Within LAK on r²SCAN geometries, a Ga atom (neighbours O at 1.85, 1.88, 1.90 and 1.92 Å; H at 1.91 Å; nearest metal Ga at 3.02 Å; 1.91 Å from the defect) at an O vacancy with one H 4.1 Å away (charge 0; as H on metal; the missing O was bonded to 1 In and 2 Ga; the metals nearest to the vacant site are In at 1.7 Å, Ga at 2.3 Å, Zn at 2.3 Å, Zn at 3.8 Å and Ga at 3.8 Å) in amorphous InGaZnO4 of low density (4.75 g/cm³) (remark: not checked against measurements; a learned potential made the glass; the isotropic part lacks core polarization; this form is never the stable one in HSE06) is found to have a ⁶⁹Ga isotropic hyperfine coupling constant of 60.1 MHz, a ⁶⁹Ga principal hyperfine coupling (smallest in magnitude) of 56.2 MHz, a ⁶⁹Ga hyperfine principal value (intermediate in magnitude) of 56.5 MHz and a principal ⁶⁹Ga HFCC (largest in magnitude) of 67.7 MHz. Within r2SCAN meta-GGA, an O atom (bonded to 3 Ga; 3.71 Å from the defect) at an O vacancy holding one H (charge -1; as H on metal; the missing O was bonded to 2 Ga and 1 Zn; nearest metals Ga at 1.3 Å, Ga at 1.7 Å, Zn at 2.1 Å, Ga at 3.0 Å and Ga at 3.5 Å) in amorphous multicomponent oxide with In, Ga and Zn cations in a mole ratio of 1:4:1 (remark: not checked against measurements; a learned potential made the glass; metals trap two of the electrons, and in HSE06 such forms are almost never as stable as charge +1; without the cell's charged background, about 0.2 eV higher per unit of positive charge; with the core hole its sign may differ) is found to have an initial-state O 1s core-level binding energy shift relative to the O average in the defect-free film of -0.26 eV and a defect-induced initial-state shift in the O 1s binding energy of the same atom of 0.02 eV. the decomposition of surface-bound SiHF3 to surface-bound SiHF2 and fluorine adatom on Pt(111) was studied in harmonic transition-state theory on RPBE//rev-vdW-DF2 (remark: it probably has a faster way to split; DFT didn't follow the whole path), where its common logarithm of the rate constant of the back reaction in s⁻¹ per site, at 300 °C and unit coverages equals 11.0 and its log10 of the probability of reaction per surface impingement from the gas at 300 °C equals -17.9. Within ωB97M-V/SMD//B3LYP-D4, the Si–O cleavage reaction Si(CH3)(OH)2–OSi(OH)3 + HF + HCl in water (cluster model of low-k OSG) (1 M pre-complexed etchant, +3 explicit H2O, associative route) (remark: this method missed its lab check; in ωB97M-V/SMD it lies below a neighboring minimum, so is no barrier from that side) is found to have a Gibbs free energy of TS3 (Si-O bond cleavage and H transfer) relative to the separated reactants at 25 °C of 34.0 kJ/mol. Within r²SCAN+rVV10, HNMe2 adsorbed on bare Ag(111) (coverage 0.87 per nm², intact) is found to have a shortest bond from adsorbate N to surface Ag of 2.41 Å and a largest Δd(C-N) on adsorption of 0.013 Å. Within r2SCAN meta-GGA, an O atom (bonded to 3 Ga; 2.85 Å from the defect) at an O vacancy (charge +2; the missing O was bonded to 1 In and 2 Ga; nearest metals Ga at 2.4 Å, In at 2.5 Å, Ga at 3.4 Å, In at 3.4 Å and Ga at 3.4 Å) in amorphous multicomponent oxide with In, Ga and Zn cations in a mole ratio of 2:3:1 (remark: not checked against measurements; a learned potential made the glass; includes a lasting rearrangement of the glass; without the cell's charged background, about 0.2 eV higher per unit of positive charge; with the core hole its sign may differ) is found to have an initial-state O 1s core-level binding energy shift relative to the O average in the defect-free film of 0.07 eV and a defect-induced initial-state shift in the O 1s binding energy of the same atom of 0.23 eV. Ir(cod)Cp adsorbed on Ir(211) (cod: 1,5-cyclooctadiene) was studied in detailed balance with unit sticking on optB88-vdW//rev-vdW-DF2 (remark: the same calculation in rev-vdW-DF2 missed its lab check on binding energies; an adsorbate's ring lies on the surface, and has nearly left its metal), where its log10(k_des/s⁻¹) at 200 °C equals -22.7, its log10(k_des/s⁻¹) at 300 °C equals -15.4 and its log10(k_des/s⁻¹) at 400 °C equals -10.3. Within HSE06 hybrid DFT, a germanium–zirconium defect pair (Ge(Al)–Zr(Al)) in α-aluminum oxide (space group R-3c) (charge +1, spin 1/2, about C3 symmetry, nucleus: Al with 6 O at 1.82 to 2.06 Å, 2.92 Å from the atom with the most spin, mean of 3 alike) (remark: this charge is never the stable one) is found to have a ²⁷Al C_Q of -3.84 MHz, an asymmetry of the EFG tensor of 0.88, a spin density integrated over the atom's Voronoi cell of -0.001 electrons and a p-orbital spin population in the atom's PAW sphere of -0.001 electrons. An O atom (bonded to 3 In; 3.22 Å from the defect) at an O vacancy holding one H (charge +1; as H on metal; the missing O was bonded to 2 In and 2 Zn; nearest metals In at 1.9 Å, Zn at 2.0 Å, Zn at 2.4 Å, In at 2.6 Å and Ga at 3.5 Å) in amorphous multicomponent oxide with In, Ga and Zn cations in a mole ratio of 5:1:3 was studied in HSE06 on r²SCAN geometries (remark: such values missed their lab check; a learned potential made the glass), where its NQCC C_Q for ¹⁷O equals 5.27 MHz. an individual Rh adatom at the Al(111) B-step with triangular microfacets was studied in RPBE (remark: the same calculation in r2SCAN+rVV10 missed its lab check on barriers; the adatom is metastable, as it's lower once it enters or rearranges the surface), where its migration barrier on the upper terrace, by hopping equals 0.163 eV, its E_a for step descent by hopping (initial state at the upper step edge) equals 0.468 eV, its ΔE_ES for the hopping mechanism, E_TS(descent) − E_TS(terrace) equals 0.402 eV, its energy barrier for an adatom at the upper step edge to descend by exchange with a step-edge atom equals 0.030 eV and its step-edge (Ehrlich–Schwoebel) barrier for interlayer exchange, descent saddle minus terrace saddle equals -0.036 eV. Within LAK on r²SCAN geometries, an O atom (bonded to 1 Ga and 3 Zn; 2.92 Å from the defect) at an O vacancy holding one H (charge -1; as H on metal; the missing O was bonded to 2 Ga and 2 Zn; nearest metals Zn at 1.6 Å, Ga at 1.8 Å, Ga at 2.1 Å, Zn at 2.2 Å and Ga at 3.2 Å) in amorphous GaZnO_x (Ga/Zn = 5/1) (remark: such values missed their lab check; a learned potential made the glass; metals trap two of the electrons) is found to have a NQCC C_Q for ¹⁷O of 3.78 MHz. Within ωB97M-V//r²SCAN+rVV10, the reaction Hf* + F* + C2H6(g) → Hf(C2H5)* + HF(g) at a top Hf atom (originally bonded to 6 F) on amorphous HfOF2 model (1.39 nm² surface cell) (remark: not checked against measurements; a state may be metastable; one site of one small amorphous model) is found to have a ΔE_rxn for the ligand-uptake step of 2.34 eV. Within r²SCAN+rVV10, the reaction TiCl4 → TiCl3* + Cl* (dissociative adsorption) on bare ZrO2(-111) (monoclinic) (1.33 nm² supercell) is found to have a zero-point vibrational energy (ZPVE) correction to the barrier from the adsorbed state of 0.01 eV, a zero-point vibrational energy (ZPVE) correction to the transition state energy with respect to the isolated reactants of 0.04 eV, a zero-point correction to the adsorption energy of the unreacted molecule of 0.03 eV and a zero-point correction to the reaction energy from the separated reactants to the product of 0.04 eV. Within ωB97M-V/SMD//B3LYP-D4, the oxidation of the Si–Ge bond in the SiGe cluster model Si(OH)3-Ge(GeH3)3 by H2O2 in aqueous solution (stepwise oxidation mechanism, 3 additional explicit waters, etchant concentration 1 mol/L) (remark: this method missed its lab check) is found to have a ΔG of the reactant complex vs. separated reactants (25 °C) of 12.5 kJ/mol, a relative Gibbs energy of the intermediate adduct (25 °C, separated reactants taken as zero) of 71.1 kJ/mol, a relative free energy ΔG of transition state 2 (H transfer accompanying Ge–O formation and rupture of Si–Ge and O–O) at 25 °C with the separated reactants taken as zero of 87.5 kJ/mol and a Gibbs free energy change from the separated reactants to the product complex at 25 °C of -445.5 kJ/mol. an intermediate of the gas-phase silylation Rh(EtCp)(cod) + SiH4 → Rh(SiH3)(cod) + EtCpH (singlet, whose only reacting bonds are the old Rh-C and the new Rh-Si; EtCpH: 1-ethylcyclopentadiene, cod: 1,5-cyclooctadiene) was studied in PW6B95-D3(BJ)//ωB97X-D3(BJ) (remark: not checked against measurements), where its relative enthalpy at 298 K (vs. separated reactants) equals 20.0 kJ/mol. Within DD-r²SCAN, a boron–vacancy defect pair (B(C)–Va(C)) in 4H-silicon carbide (space group P63mc) (on two quasi-cubic C lattice sites, total spin moment 0 μB in the +1 charge state and 1 μB in the 0 charge state) (remark: such barriers missed their lab check, and real ones can be far lower) is found to have an electron capture barrier from Marcus theory (initial charge state +1) of 0.29 eV, a hole capture barrier E_b (classical, CCD, initial charge state q = 0) of 1.07 eV and a Marcus-theory energy barrier to hole capture, initial charge 0 of 0.83 eV.